Computed values

Formula, Space group, System, experiment, Functional, Remark, Result
InAl3As2Sb2, "R3m, no. 160", "neutral Sb-on-In antisite defect (Sb_In), pure-element reservoirs, 32-atom supercell", -, DFT (r2SCAN), -, formation energy E_f 2.24 eV
Ga2Te5, C2/m, -, -, HSE06+D3, -, V/N 32.6 Å3/atom
Ga5As3Sb2, "Cm, no. 8", "neutral Sb vacancy (V_Sb), simulation box of 30 atoms", "GaAs0.6Sb0.4 (alloy, F-43m): band gap 0.95 eV (298 K, E0 transition; flash-evaporated films and bulk samples, optical measurement)", hybrid DFT (HSE06), "doubtful: the moment doesn't fit the electron count, so bands are partly filled on this k-mesh", computed width of the largest electronic gap close to E_F 0.258 eV; computed E_LUMO − E_HOMO 0.000 eV; total spin magnetic moment of the cell 0.750 Bohr magnetons; maximum local spin moment 0.150 Bohr magnetons
Ba6RhPd2Au, "R3, no. 146", -, -, DFT (r2SCAN), -, density of states within about 0.4 eV of the Fermi energy 0.589 states/eV per atom
Al3In2P2Sb3, Imm2, -, -, DFT (r2SCAN), doubtful, CBM effective mass 0.19 m_0
SmSF, P4/nmm, "(100) surface, 7.7 Å film", -, DFT (PBEsol), -, work function 5.57 eV
Ir4Ni, R-3m, -, -, PBEsol+DMFT, -, largest persistent d-electron local moment in the paramagnet 0.182 Bohr magnetons; max. instantaneous d moment 1.059 Bohr magnetons; m*/m_band 1.186
HfTa2Nb2C5, "C2/m, no. 12", "(001) surface, 10.0 Å thick film", -, DFT (r2SCAN), -, work function 3.73 eV
Sc2Pt4AlGe, "Amm2, no. 38", "(010) surface, 7.0 Å thick film", -, DFT (r2SCAN), -, surface energy σ 1.71 J/m²
Ta8Ag, I4/mmm, -, -, HISS, -, density of states within about 0.4 eV of the Fermi energy 0.658 states/eV per atom
Ca5Sb3, "P6_3/mcm, no. 193", "Bi atom occupying a Sb lattice site (Bi_Sb), 1 of 12 replaced", -, DFT (r2SCAN), -, substitution energy 0.42 eV
ZrSnS2Se2, C2/m, -, -, HSE06+D3(BJ), -, computed width of the largest electronic gap close to E_F 0.316 eV; computed E_LUMO − E_HOMO 0.316 eV
Ti5In, "P-62m, no. 189", "neutral In vacancy (V_In), 36-atom cell, In-rich growth conditions", -, DFT (PBEsol), -, formation energy E_f 3.27 eV
TiSn3S2Se6, "Cm, no. 8", "free-standing 2D crystal, thickness 1 layer", -, rVV10, -, density of states within about 0.2 eV of the Fermi energy 0.156 states/eV per atom
GeSi8C, "Imm2, no. 44", "neutral Ge interstitial (Ge_i), pure-element reservoirs, 50-atom supercell", -, PET-OMAD-S (machine-learned potential), -, formation energy E_f -0.23 eV
Cu2CdSnSe2Te2, Fmm2, "Ag substituting for Cu, 1 in 8", -, MS0, -, density of states within about 0.4 eV of the Fermi energy 0.129 states/eV per atom